First-principles data

Crystal; Case; Theory; Remark; Ionization energy [eV]
ScTeCl; freestanding sheet, in-plane strain: +3%, biaxial; HSEsol; doubtful; 5.26
SnSSe; freestanding sheet, in-plane strain: +6%, biaxial; PBE+D3; doubtful; 6.49
SnGeS2Se2; sheet, -2% uniaxial strain along a shortest lattice vector; MS2; -; 5.88
WSSe; freestanding sheet, in-plane strain: -1%, biaxial; DFT-PBEsol; doubtful; 5.79
SnO; freestanding sheet, uniaxial Δa/a_0 = +4.8%, with a the shortest lattice vector; HSEsol; -; 6.00
PtSnS4; freestanding sheet, in-plane strain: +1%, biaxial; TPSS; -; 6.28
CdMgCl4; freestanding sheet; DFT-PBEsol; -; 7.85
SnGeS2; freestanding sheet, +1.5% in-plane uniaxial strain perpendicular to the shortest lattice vector; DFT (LDA); -; 5.13
BiSb3S6; freestanding sheet; DFT-HSE06; -; 6.08
CaHBr; freestanding sheet; r2SCAN+D3(BJ)-ATM+SOC; -; 7.12
CrOBr; freestanding sheet; optB86b-vdW; -; 5.30
Hf2SSe3; freestanding sheet; DFT-PBEsol; -; 5.76
In3Se2S; freestanding sheet, in-plane strain: +1.5%, biaxial; PBEsol+D3(BJ); doubtful; 5.91
MoTe2; sheet, +3.6% biaxial strain in its plane; HSE06@PBE; -; 5.11
BiSbSeTe2; sheet; DFT-PBE; doubtful; 5.27
Bi2SnTe4; freestanding sheet; MS2; -; 5.13
Pt2Hf2Se3S5; freestanding sheet; r2SCAN+rVV10; -; 5.96
Ge2SSe; sheet; SCAN; -; 4.43
ZrSSe; freestanding sheet, in-plane strain: +0.8%, biaxial; HSE06@PBE; doubtful; 6.26
ScSbSeTe2; freestanding sheet; DFT-HSE06; doubtful; 4.57
SnMgBr6; freestanding sheet; DFT-HSE06; -; 8.21
ZrAsBr; sheet, +1% biaxial strain in its plane; DFT-PBEsol; doubtful; 6.16
H2FeO2; freestanding sheet, in-plane strain: -1%, biaxial; DFT-HSE06; -; 2.44
GaInTe2; freestanding sheet; DFT-PBE; doubtful; 5.39
MoSSe; freestanding sheet, uniaxial Δa/a_0 = +2.4%, with a the shortest lattice vector; DFT-PBE; doubtful; 5.23
InGaSe2; sheet, +2.25% biaxial strain in its plane; DFT-PBEsol; doubtful; 5.92
GaIn5Se6; freestanding sheet, in-plane strain: -0.75%, biaxial; PBE0@PBE; doubtful; 6.72
PtSnSe4; freestanding sheet; DFT-r2SCAN; -; 5.82
Ti4S4Te3Se; freestanding sheet; DFT-HSE06; doubtful; 4.70
VSe2; freestanding sheet; DFT-PBE; -; 5.55
GeS; sheet, -1.2% biaxial strain in its plane; revPBE; -; 5.10
Bi2CdS4; freestanding sheet; DFT (LDA); -; 6.56